Calculated properties

[DFT (r2SCAN)] LuAG (Al5Lu3O12), Ti(Lu), 1/12 substitution: substitutional energy = 2.83 eV
[DFT (PBEsol)] Mo3Ta2Ti (P4/mmm), (110) facet, 4.5 Å thick layer: WF = 4.63 eV
[vdW-DF2] Ga3PdRh2Sc3 (P-62m) (remark: doubtful): DOS near EF (about ±0.2 eV) = 0.678 states/eV per atom
[DFT (r2SCAN)] HgIn4Te3 (P2/c), (110) facet, 11.1 Å thick layer: DOS near EF (about ±0.2 eV) = 0.260 states/eV per atom
[DFT-LDA] Pt2HfS3Se3, Te(S) (site 2 of 3) in a sheet, 1/9 substitution: IP = 5.55 eV
[DFT (r2SCAN)] Mg3Sc4Rh (P4/mmm), (110) surface, 4.6 Å film: DOS near EF (about ±0.2 eV) = 0.904 states/eV per atom, largest on-site spin moment = 0.033 μB
[DFT (r2SCAN)] In3Pd4 (R-3), Al(In), 1/12 substitution: substitutional energy = -0.60 eV
[DFT-LDA] Sc3Ir2CoSn3 (P-62m), neutral Sn-on-Ir antisite, 27-atom cell (remark: doubtful): DOS near EF (about ±0.4 eV) = 0.360 states/eV per atom
[DFT (r2SCAN)] Cu2Pt3Co (Pmm2): DOS near EF (about ±0.2 eV) = 0.791 states/eV per atom, spin polarization ratio near the Fermi energy = -32.91 %, largest on-site spin moment = 2.179 μB
[DFT (r2SCAN)] Mn6MoTi5, (001)-cut slab, ≈12-Å-thick layer, film plane {110} in the underlying cubic frame, outermost Ti exchanged for Zr (remark: doubtful): DOS near EF (about ±0.2 eV) = 0.576 states/eV per atom, spin polarization ratio near the Fermi energy = -44.85 %, largest on-site spin moment = 2.879 μB
[DFT (r2SCAN)] HfTiPd4Al2 (P-6m2), (11-20) surface, 4.2 Å film: surface energy γ = 1.79 J/m^2
[DFT (PBEsol)] GaTi5Si2 (I4/mcm), neutral V(Si), 32-atom supercell: DOS near EF (about ±0.4 eV) = 1.138 states/eV per atom
[MACE-MPA-0 (machine-learned potential)] IrCuGeS4 (Imma), neutral V(S) (next to 1 Cu, 1 Ge and 2 Ir), 28-atom supercell, referenced to the pure elements: defect formation enthalpy ΔHf = 2.21 eV
[PET-OMat-S (machine-learned potential)] PdFe4Hf5 (P4/mmm): V/N = 16.0 Å3/atom
[r2SCAN+D3(BJ)] ZrSnS2Te2 (Pm), sheet, 3 layers: average nearest-neighbor distance = 2.662 Å, thickness t measured between outermost atomic centres = 16.21 Å, mean spacing of neighbouring layers = 6.470 Å
[SevenNet-l3i5 (machine-learned potential)] K2HfF6 (P-62m): arithmetic mean of the Voigt and Reuss shear moduli = 23.04 GPa, VRH-averaged elastic modulus E = 59.85 GPa, elastic modulus C11 = 87.00 GPa, elastic modulus C12 = 40.83 GPa, elastic modulus C13 = 17.62 GPa, elastic modulus C33 = 119.9 GPa
[r2SCAN+D3(BJ)] W3TaS2Se6 (Pm), I(Se) (site 5 of 6), 1/12 substitution: cell length a = 5.745 Å, b = 3.315 Å, cell parameter along the c axis = 12.74 Å, average distance from the impurity site to the 3 nearest atoms = 2.758 Å, atomic volume change ΔΩ/Ω0 = 0.294 %
[DFT (r2SCAN)] Ir3Co4 (I4/mmm): cell length a = 2.736 Å, cell parameter along the c axis = 23.37 Å, density = 15.43 g/cm³, average nearest-neighbor distance = 2.489 Å, mean nearest-neighbour (NN) distance of iridium for a coordination number of 12 = 2.668 Å
[TASK] HfSeH2 (R-3m), neutral V(Hf), 32-atom supercell (remark: doubtful: the moment doesn't fit the electron count, so bands are partly filled on this k-mesh): cell spin magnetic moment = 0.872 μB, largest on-site spin moment = 0.425 μB
[DFT-LDA] Nb5Ta3N8 (P3m1), O(N) (site 6 of 8), 12.5% O substitution: DOS near EF (about ±0.4 eV) = 0.220 states/eV per atom
[r2SCAN+rVV10] Pb2CdO2I2 (C2/m), sheet, 1 layer: conduction-band effective mass = 0.40 m_e
[DFT (r2SCAN)] Al8Mn4La (C2/m), Pb(Al) (10-fold site), 1/16 substitution (remark: not the ground state): DOS near EF (about ±0.4 eV) = 0.522 states/eV per atom, spin polarization ratio near the Fermi energy = -36.69 %, cell spin magnetic moment = 23.34 μB, largest on-site spin moment = 3.221 μB
[PET-OMat-S (machine-learned potential)] L12 SnPt3 (Pm-3m), Mo(Sn), 1/8 substitution: substitutional energy = 0.89 eV
[DFT (r2SCAN)] MoTaO4 (Cmmm), (100) facet, 6.9 Å thick layer: average nearest-neighbor distance = 1.953 Å, height difference between the highest and lowest nuclei in the film = 6.533 Å, minimum interatomic distance = 1.883 Å